Crystal & Space group & Case & Method & Distance between the In-O neighbours that the load stretches most (at 0% tensile strain) [Å] & Distance between the In-O neighbours that the load stretches most (at 1% tensile strain) [Å] & Distance between the In-O neighbours that the load stretches most (at 2.5% tensile strain) [Å] & Distance between the In-O neighbours that the load stretches most (at 5% tensile strain) [Å] & Distance between the In-O neighbours that the load stretches most (at 7.5% tensile strain) [Å] & Distance between the In-O neighbours that the load stretches most (at 10% tensile strain) [Å] \\
\hline
In$_2$O$_3$ & Ia-3 & bixbyite-type, [110] tensile loading, all other stress components relaxed & DFT-r2SCAN & 2.136 & 2.147 & 2.166 & 2.201 & 2.241 & 2.287 \\